First-principles data

With DFT (r2SCAN), we obtain for La2Er2Mg2InAl (space group P4mm) a bulk modulus of 50 GPa. Calculations on BiGaO3 (space group R3c) with DFT (r2SCAN) yield a bulk modulus of 117 GPa. Calculations on NaCaYTe3 (space group P3m1) with DFT (r2SCAN) yield a bulk modulus of 31 GPa. With DFT (r2SCAN), we obtain for orthorhombic Zn$_{3}$(PO$_{4}$)$_{2}$ (space group Fdd2, orthorhombic) a bulk modulus of 31 GPa. With DFT (r2SCAN), we obtain for tetragonal Ti$_{5}$Co$_{2}$CuC$_{5}$ (space group P4/mmm, tetragonal) a bulk modulus of 221 GPa. Calculations on monoclinic MgBe$_{8}$P$_{6}$ (space group P2/c, monoclinic) with DFT (r2SCAN) yield a bulk modulus of 91 GPa. Calculations on orthorhombic Mn$_{3}$PdF$_{8}$ (space group Cmmm, orthorhombic) with r2SCAN+U yield a bulk modulus of 98 GPa. With DFT (r2SCAN), we obtain for trigonal Al$_{2}$IrO$_{6}$ (space group P$\bar{3}$1c, trigonal) a bulk modulus of 221 GPa. With DFT (r2SCAN), we obtain for tetragonal SrZrNSF (space group P4/nmm, tetragonal) a bulk modulus of 82 GPa. Calculations on AgHg2InTe4 (space group P-42m) with r2SCAN+rVV10 yield a bulk modulus of 44 GPa. With DFT (r2SCAN), we obtain for tetragonal Ag$_{2}$ZnI$_{4}$ (space group I$\bar{4}$, tetragonal) a bulk modulus of 17 GPa. Calculations on Nd2Cu2O5 (space group Pbam) with r2SCAN+U yield a bulk modulus of 146 GPa. Calculations on tetragonal SmCr$_{2}$Si$_{2}$ (space group P4/nmm, tetragonal) with DFT (r2SCAN) yield a bulk modulus of 93 GPa. Calculations on Mn4GeSe2 (space group I4/mmm) with DFT (r2SCAN) yield a bulk modulus of 22 GPa. With r2SCAN+rVV10, we obtain for tetragonal PH$_{4}$Br (space group P4/nmm, tetragonal) a bulk modulus of 21 GPa. Calculations on hexagonal PaFe$_{2}$ (space group P6$_{3}$/mmc, hexagonal) with DFT (r2SCAN) yield a bulk modulus of 116 GPa.